Simulation summary

ZrSiC2 (Pmn2_1) by PET-OMAD-S (machine-learned potential) → bulk modulus K 201 GPa
Li2AlIrO4 (P2/m), +1% (100) biaxial strain by vdW-DF-cx → cell volume per atom 9.2 Å3/atom
CuIn2AsSe2 (I-4m2), +3% biaxial strain in the (001) plane by MACE-MPA-0 (machine-learned potential) → E(ε) − E(0) 7.781 meV per atom, mean in-plane stress (negative in compression) 1.503 GPa
Cd2Sn2SSe2Te (Pmm2) by PBEsol → formation energy -0.40 eV per atom
NiRhF6 (R-3), +2.4% (0001) biaxial strain by sX-LDA → net spin moment 0.38 Bohr magnetons per atom
Sn3Ge3SeSTe4 (Cm) by PBE0 (remark: doubtful: the cells may differ in a second way, such as a distortion that only some of them made, so their differences needn't come from the stated change) → mixing energy relative to Sn3Ge3Se2Te4 and Sn3Ge3S2Te4 in the Cm structure 1.313 meV per atom
Mn2Fe2Ni (I4mm) by r²SCAN → cell volume per atom 13.0 Å3/atom
NiSc2O (R3m) by r²SCAN → D_calc 4.929 g/cm^3, mean nearest-neighbour distance 2.347 Å, a-axis length 3.122 Å, c 19.71 Å, average distance from the Ni site to its 12 nearest neighbors 2.874 Å